Simulation summary

Q: What does HSE06 give for near-interfacial V_O defect containing 2 added H atoms, m-HfO2(001) on a-SiO2 (within monoclinic HfO2, 1.5 Å away from interface no. 1) (remark: one site in one model; this method missed its lab check)?
A: The ε(+2/0) − E_VBM (monoclinic HfO2) is 3.76 eV, the ε(0/-1) − E_VBM (monoclinic HfO2) is 5.14 eV and the ε(-1/-2) − E_VBM (monoclinic HfO2) is 5.50 eV.